First-principles data

the aqueous cleavage of the Si-O bond of Si(OSiH3)F2-OSiH3 (a cluster model of SiO2) by HF (1 further explicit water, etchant at 1 mol/L, associative path) was studied in r2SCAN-D4/SMD//B3LYP-D4 (remark: this method missed its lab check), where its ΔG(separated reactants → reactant complex) at 25 °C equals 19.7 kJ/mol, its relative free energy ΔG of the adduct IM1 at 25 °C (separated reactants taken as zero) equals 40.4 kJ/mol, its TS2 free energy referenced to the free reactants (H-transfer step, T = 25 °C) equals 44.6 kJ/mol, its Gibbs free energy of the second intermediate (adduct) relative to the separated reactants at 25 °C equals 28.9 kJ/mol, its TS3 free energy vs. free reactants (Si-O bond rupture, 25 °C) equals 34.3 kJ/mol and its Gibbs free energy of the product complex relative to the separated reactants at 25 °C equals 26.1 kJ/mol.
Within r2SCAN-D4/SMD//B3LYP-D4, the aqueous cleavage of the Si-Ge bond of Si(OSiH3)(GeH3)2-GeH3 (a cluster model of SiGe under its native oxide) by F⁻ (3 further explicit waters, etchant at 1 mol/L, associative path) (remark: this method missed its lab check) is found to have a ΔG(separated reactants → reactant complex) at 25 °C of 35.0 kJ/mol, a Gibbs free energy of the first transition state (Si-F bond formation) relative to the separated reactants at 25 °C of 64.9 kJ/mol, a relative free energy ΔG of the adduct IM1 at 25 °C (separated reactants taken as zero) of 36.0 kJ/mol, a second-intermediate free energy referenced to the free reactants (bond broken, entering group bonded to the centre, 25 °C) of 46.1 kJ/mol, a G$_{rel}$ of TS3 (Si–O formation + H transfer, 25 °C, zero at isolated reactants) of 53.4 kJ/mol and a Gibbs free energy of the product complex relative to the separated reactants at 25 °C of -39.2 kJ/mol.
the aqueous cleavage of the Si-H bond of Si(BH3⁻)(SiH3)(OH)-H (a cluster model of silicon with boron) by OH⁻ (3 further explicit waters, etchant at 1 mol/L, associative path) was studied in ωB97M-V/SMD//B3LYP-D4 (remark: this method missed its lab check; continuum solvation is poor at so high a charge), where its ΔG(separated reactants → reactant complex) at 25 °C equals 20.8 kJ/mol, its Gibbs free energy of the first transition state (Si-O bond formation) relative to the separated reactants at 25 °C equals 68.7 kJ/mol, its relative free energy ΔG of the adduct IM1 at 25 °C (separated reactants taken as zero) equals 64.1 kJ/mol, its ΔG‡(TS2) with respect to the separated reactants for Si–H bond scission at 25 °C equals 76.0 kJ/mol, its second-intermediate free energy referenced to the free reactants (bond broken, entering group bonded to the centre, 25 °C) equals 31.9 kJ/mol and its Gibbs free energy of TS3 (H transfer) relative to the separated reactants at 25 °C equals 39.1 kJ/mol.
the aqueous cleavage of the Si-N bond of Si(NH2)2(OH)-NHSiH3 (a cluster model of silicon nitride) by acid hydrolysis with H3O⁺ (no further explicit waters, etchant at 1 mol/L, associative path) was studied in r2SCAN-D4/SMD//B3LYP-D4 (remark: this method missed its lab check; with so few waters the separated reactants lie too high, so the etchant seems too reactive), where its ΔG(separated reactants → reactant complex) at 25 °C equals -91.2 kJ/mol, its relative Gibbs energy of TS1 (Si-O bond forming and H transfer, 25 °C, separated reactants taken as zero) equals -27.7 kJ/mol, its relative free energy ΔG of the adduct IM1 at 25 °C (separated reactants taken as zero) equals -142.5 kJ/mol, its TS2 free energy referenced to the free reactants (H-transfer step, T = 25 °C) equals -29.9 kJ/mol, its Gibbs free energy of the second intermediate (adduct) relative to the separated reactants at 25 °C equals -118.8 kJ/mol and its TS3 free energy vs. free reactants (Si-N bond rupture, 25 °C) equals -99.2 kJ/mol.
the aqueous cleavage of the Si-O bond of Si(OSiH3)2F-OSiH3 (a cluster model of SiO2) by water (helped by H3PO4) (3 further explicit waters, etchant at 1 mol/L, associative path) was studied in PBE0-D3(BJ)/SMD//B3LYP-D4 (remark: this method missed its lab check), where its ΔG(separated reactants → reactant complex) at 25 °C equals 29.3 kJ/mol, its Gibbs free energy of the first transition state (Si-O bond formation) relative to the separated reactants at 25 °C equals 63.6 kJ/mol, its relative free energy ΔG of the adduct IM1 at 25 °C (separated reactants taken as zero) equals 49.3 kJ/mol, its Gibbs free energy of the second intermediate (adduct) relative to the separated reactants at 25 °C equals 59.7 kJ/mol, its free energy of adduct intermediate IM3 with respect to the isolated reactants at 25 °C equals 61.4 kJ/mol and its Gibbs free energy of the product complex relative to the separated reactants at 25 °C equals 38.6 kJ/mol.
Within r2SCAN-D4/SMD//B3LYP-D4, hydrolytic cleavage of the silicon–germanium bond of the SiGe model compound SiH(OH)$_{2}$-GeH$_{3}$ by H2O in an aqueous medium (3 further explicit waters, in pure water, associative path) (remark: this method missed its lab check) is found to have a ΔG(separated reactants → reactant complex) at 25 °C of 2.6 kJ/mol, a relative free energy ΔG of the adduct IM1 at 25 °C (separated reactants taken as zero) of 48.6 kJ/mol, a ΔG‡(TS2) with respect to the separated reactants for Si–Ge bond scission at 25 °C of 70.2 kJ/mol, a second-intermediate free energy referenced to the free reactants (bond broken, entering group bonded to the centre, 25 °C) of 51.0 kJ/mol, a G(Int3) − G(separated reactants) at 25 °C (Int3: bond cleaved, new group on the centre) of 39.4 kJ/mol and a Gibbs free energy of the product complex relative to the separated reactants at 25 °C of -85.4 kJ/mol.
the aqueous cleavage of the Si-Si bond of SiH(OH)-SiH2 in the ring SiH(OH)(SiH2)3 (a cluster model of amorphous silicon) by HF (3 further explicit waters, etchant at 1 mol/L, associative path) was studied in r2SCAN-D4/SMD//B3LYP-D4 (remark: this method missed its lab check), where its ΔG(separated reactants → reactant complex) at 25 °C equals 17.2 kJ/mol, its relative Gibbs energy of TS1 (Si-F bond forming and H transfer, 25 °C, separated reactants taken as zero) equals 50.6 kJ/mol, its relative free energy ΔG of the adduct IM1 at 25 °C (separated reactants taken as zero) equals 33.4 kJ/mol, its Gibbs free energy ΔG at 25 °C of the second transition state, in which the Si–Si bond breaks, referenced to infinitely separated reactants equals 48.7 kJ/mol, its second-intermediate free energy referenced to the free reactants (bond broken, entering group bonded to the centre, 25 °C) equals 9.7 kJ/mol and its Gibbs free energy of the product complex relative to the separated reactants at 25 °C equals -128.5 kJ/mol.
the wet-etch step in which aqueous H$_{2}$O$_{2}$ breaks the Ti-O bond of the TiO$_{2}$ cluster model Ti(OH)$_{3}$-OTi(OH)$_{3}$ while keeping its own O-O bond (3 further explicit waters, etchant at 1 mol/L, a path on which the metal first binds the new group) was studied in r2SCAN-D4/SMD//B3LYP-D4 (remark: this method missed its lab check; includes the metal's uptake of water; the metal may hold too few waters; forms with a further bridge, which can be much lower, were left out), where its ΔG(separated reactants → reactant complex) at 25 °C equals 0.2 kJ/mol, its Gibbs free energy of the first transition state (Ti-O bond formation) relative to the separated reactants at 25 °C equals 11.4 kJ/mol, its G$_{rel}$ of the 1st intermediate (intact bond, new metal-bound group other than H2O, T = 25 °C, referenced to separated reactants) equals -1.3 kJ/mol, its G$_{rel}$ of the 2nd TS (2 H transfers, T = 25 °C, zero at isolated reactants) equals 34.9 kJ/mol, its Gibbs energy of the 2nd intermediate with respect to the infinitely separated reactants at 25 °C (bond retained, new group other than water coordinated to the metal) equals -25.0 kJ/mol and its G$_{rel}$ of TS3 (Ti–O formation + H transfer, 25 °C, zero at isolated reactants) equals -22.5 kJ/mol.
the wet-etch step in which aqueous H$_{2}$O$_{2}$ breaks the Al-O bond of the Al$_{2}$O$_{3}$ cluster model Al(OH)F(H$_{2}$O)-OAl(OH)$_{2}$(H$_{2}$O) while keeping its own O-O bond (3 further explicit waters, etchant at 1 mol/L, a path on which the metal first binds the new group) was studied in LC-ωPBE-D3(BJ)/SMD//B3LYP-D4 (remark: this method missed its lab check; includes the metal's uptake of water; the metal may hold too few waters; forms with a further bridge, which can be much lower, were left out), where its ΔG(separated reactants → reactant complex) at 25 °C equals -3.3 kJ/mol, its Gibbs free energy of the first transition state (Al-O bond formation) relative to the separated reactants at 25 °C equals 6.8 kJ/mol, its G$_{rel}$ of the 1st intermediate (intact bond, new metal-bound group other than H2O, T = 25 °C, referenced to separated reactants) equals -10.0 kJ/mol, its G$_{rel}$ of the 2nd TS (3 H transfers, T = 25 °C, zero at isolated reactants) equals 10.3 kJ/mol, its Gibbs energy of the 2nd intermediate with respect to the infinitely separated reactants at 25 °C (bond retained, new group other than water coordinated to the metal) equals -14.4 kJ/mol and its TS3 free energy vs. free reactants (Al-O bond rupture, 25 °C) equals 27.5 kJ/mol.
oxidation by aqueous H$_{2}$O$_{2}$ of the Si–H bond in SiGeSn modeled as a Si(SiH$_{3}$)(SnH$_{3}$)(OH)–H cluster (3 further explicit waters, etchant at 1 mol/L, one-step oxidation) was studied in r2SCAN-D4/SMD//B3LYP-D4 (remark: this method missed its lab check), where its ΔG(separated reactants → reactant complex) at 25 °C equals 16.9 kJ/mol, its ΔG‡ vs separated reactants (Si–O and H–O formation, Si–H and O–O cleavage, transfer of 3 H, 25 °C) equals 81.9 kJ/mol and its Gibbs free energy of the product complex relative to the separated reactants at 25 °C equals -421.7 kJ/mol.
the aqueous cleavage of the Si-H bond of SiHF2-H by HF (3 further explicit waters, etchant at 1 mol/L, associative path) was studied in LC-ωPBE-D3(BJ)/SMD//B3LYP-D4 (remark: this method missed its lab check), where its ΔG(separated reactants → reactant complex) at 25 °C equals 26.0 kJ/mol, its ΔG(separated reactants → TS1) for Si-F formation with 2 H transfers at 25 °C equals 28.3 kJ/mol, its ΔG of the adduct intermediate with respect to the separate reactants at 25 °C equals 8.5 kJ/mol, its ΔG(separated reactants → TS2) for Si–H bond cleavage with transfer of H at 25 °C equals 59.4 kJ/mol and its Gibbs free energy of the product complex relative to the separated reactants at 25 °C equals -75.2 kJ/mol.
the aqueous Si(OSiH$_{3}$)$_{2}$(OH)-OSiH$_{3}$ + HF$_{2}$⁻ reaction (Si–O cleavage, SiO$_{2}$ cluster model) (3 further explicit waters, etchant at 1 mol/L, associative path) was studied in PBE0-D3(BJ)/SMD//B3LYP-D4 (remark: this method missed its lab check), where its ΔG(separated reactants → reactant complex) at 25 °C equals 19.9 kJ/mol, its ΔG(separated reactants → TS1) for Si-F formation with 2 H transfers at 25 °C equals 53.0 kJ/mol, its relative free energy ΔG of the adduct IM1 at 25 °C (separated reactants taken as zero) equals 39.5 kJ/mol, its TS2 free energy referenced to the free reactants (H-transfer step, T = 25 °C) equals 48.2 kJ/mol, its Gibbs free energy of the second intermediate (adduct) relative to the separated reactants at 25 °C equals 44.9 kJ/mol and its TS3 free energy vs. free reactants (Si-O bond rupture, 25 °C) equals 52.9 kJ/mol.
Within ωB97M-V/C-PCM//B3LYP-D4, the reaction of aqueous NH$_{3}$ with Si(SiH$_{3}$)$_{3}$-H (a cluster model of silicon) that breaks the Si-H bond (3 further explicit waters, etchant at 1 mol/L, direct path with no adduct) (remark: this method missed its lab check) is found to have a ΔG(separated reactants → reactant complex) at 25 °C of 36.6 kJ/mol, a TS1 Gibbs energy minus the sum of the isolated reactant Gibbs energies (Si-N formation, Si-H scission, T = 25 °C) of 172.4 kJ/mol, a Gibbs free energy of the intermediate (bond cleaved, new group on the central atom) relative to the separated reactants at 25 °C of 169.0 kJ/mol and a Gibbs free energy of the product complex relative to the separated reactants at 25 °C of 27.6 kJ/mol.
Within r2SCAN-D4/SMD//B3LYP-D4, attack by H$_{3}$PO$_{4}$(aq) on the SiON model cluster Si(OSiH$_{3}$)$_{2}$(NH$_{2}$)-OSiH$_{3}$ with rupture of the Si–O bond (3 further explicit waters, etchant at 1 mol/L, associative path) (remark: this method missed its lab check) is found to have a ΔG(separated reactants → reactant complex) at 25 °C of 5.2 kJ/mol, a relative Gibbs energy of TS1 (Si-O bond forming and H transfer, 25 °C, separated reactants taken as zero) of 36.4 kJ/mol, a relative free energy ΔG of the adduct IM1 at 25 °C (separated reactants taken as zero) of -25.7 kJ/mol, a Gibbs free energy of TS2 (Si–O bond formation) relative to the separated reactants at 25 °C of 23.0 kJ/mol, a Gibbs free energy of the second intermediate (adduct) relative to the separated reactants at 25 °C of -0.6 kJ/mol and a ΔG(separated reactants → TS3) at 25 °C with 3 H transfers in TS3 of 12.0 kJ/mol.
the aqueous cleavage of the In-N bond of [In(OH)3-NH2]⁻ (a cluster model of InN in an alkali) by F⁻ (3 further explicit waters, etchant at 1 mol/L, a path on which the metal first binds the new group) was studied in ωB97M-V/C-PCM//B3LYP-D4 (remark: this method missed its lab check; continuum solvation is poor at so high a charge; includes the metal's uptake of water; the metal may hold too few waters), where its ΔG(separated reactants → reactant complex) at 25 °C equals -16.6 kJ/mol, its Gibbs free energy of the first transition state (In-F bond formation) relative to the separated reactants at 25 °C equals 4.8 kJ/mol, its G$_{rel}$ of the intermediate after coordination of a new non-water ligand to the metal and before bond cleavage (25 °C, reference: separated reactants) equals -13.5 kJ/mol, its ΔG‡(TS2) with respect to the separated reactants for In–N bond scission at 25 °C equals 5.5 kJ/mol and its Gibbs free energy of the product complex relative to the separated reactants at 25 °C equals -11.3 kJ/mol.
the aqueous cleavage of the Ga-O bond of GaF2(H2O)-OGa(OH)2(H2O) (a cluster model of Ga2O3) by HF2⁻ (3 further explicit waters, etchant at 1 mol/L, a path on which the metal first binds the new group) was studied in ωB97M-V/C-PCM//B3LYP-D4 (remark: this method missed its lab check; includes the metal's uptake of water; the metal may hold too few waters; forms with a further bridge, which can be much lower, were left out), where its ΔG(separated reactants → reactant complex) at 25 °C equals -9.6 kJ/mol, its relative Gibbs energy of TS1 (Ga-F bond forming and H transfer, 25 °C, separated reactants taken as zero) equals -8.6 kJ/mol, its G$_{rel}$ of the 1st intermediate (intact bond, new metal-bound group other than H2O, T = 25 °C, referenced to separated reactants) equals -40.4 kJ/mol, its Gibbs free energy of TS2 (Ga–F bond formation) relative to the separated reactants at 25 °C equals -34.1 kJ/mol, its Gibbs energy of the 2nd intermediate with respect to the infinitely separated reactants at 25 °C (bond retained, new group other than water coordinated to the metal) equals -73.8 kJ/mol and its TS3 free energy vs. free reactants (Ga-O bond rupture, 25 °C) equals -41.4 kJ/mol.